## ordered Hf0.25Zr0.5Ti0.25N [P-6m2]
BLYP results
average DOS within approximately ±0.4 eV of the Fermi level: 0.315 states/eV per atom

## Ge4S6SeTe [R3m]
DFT (r2SCAN) results
average DOS within approximately ±0.4 eV of the Fermi level: 0.242 states/eV per atom

## LaAu2Ge2 [Fmmm]
hybrid DFT (HSE06) results
average DOS within approximately ±0.4 eV of the Fermi level: 0.223 states/eV per atom

## ZrAg2In [P4mm]
MGGAC results
average DOS within approximately ±0.4 eV of the Fermi level: 0.569 states/eV per atom

## NbS [P-3m1], Cd_Nb defect, 1 in 18
DFT-PBEsol results
average DOS within approximately ±0.4 eV of the Fermi level: 0.571 states/eV per atom

## Mg3Y3Zn2Al [P31m], neutral Al-on-Mg antisite, 27-atom cell
DFT (LDA) results
average DOS within approximately ±0.4 eV of the Fermi level: 0.664 states/eV per atom

## Dy4Ir7Ge6 [Im-3m], V_Ge^{0} defect, 34-atom cell
DFT-PBEsol results
average DOS within approximately ±0.4 eV of the Fermi level: 1.559 states/eV per atom
spin polarization near E_F: -70.52 %
net spin magnetisation per cell: 39.95 μ_B
largest atomic spin magnetic moment: 4.789 μ_B

## Sr2Ir5Ge4 [Fmmm]
hybrid DFT (HSE06) results
average DOS within approximately ±0.4 eV of the Fermi level: 0.286 states/eV per atom

## Cr2GaC MAX phase, Pd_Ga defect, 1 in 8
DFT (r2SCAN) results
average DOS within approximately ±0.4 eV of the Fermi level: 0.826 states/eV per atom

## ordered Hf0.25Zr0.25Ti0.5N [P4/mmm], V_Hf^{0} defect, 32-atom cell
DFT-PBEsol results
average DOS within approximately ±0.4 eV of the Fermi level: 0.347 states/eV per atom

## MgZnGa [P-6m2]
HISS results
average DOS within approximately ±0.4 eV of the Fermi level: 0.248 states/eV per atom

## Y3GaN [Pm-3m], neutral Ga vacancy, 40-atom cell
optB88-vdW results
average DOS within approximately ±0.4 eV of the Fermi level: 0.587 states/eV per atom

## TiTaCr4 [F-43m], neutral Cr vacancy, 24-atom cell
hybrid DFT (HSE06) results
average DOS within approximately ±0.4 eV of the Fermi level: 0.522 states/eV per atom

## Sn5Ge5Si2 [Cm], V_Si^{0} defect (site 2 of 2), 36-atom cell
DFT (r2SCAN) results
remark: doubtful: a label or description may not fit the structure that was computed
average DOS within approximately ±0.4 eV of the Fermi level: 0.184 states/eV per atom

## Y8CSe3S4 [R-3m]
MS0 results
average DOS within approximately ±0.4 eV of the Fermi level: 0.329 states/eV per atom

## Sc8As3Te4S [R-3m], neutral As vacancy, 32-atom cell
vdW-DF3-opt1 results
average DOS within approximately ±0.4 eV of the Fermi level: 0.567 states/eV per atom